First-principles data

Task: estimate the RPBE result for grain-boundary diffusion of Cl along the (11-21)[1-100] symmetric tilt boundary of hcp Ru (remark: the same calculation in r2SCAN missed its lab check).
Answer: segregation energy referenced to the solute's lowest-energy site in bulk Ru (negative values favor segregation) -1.00 eV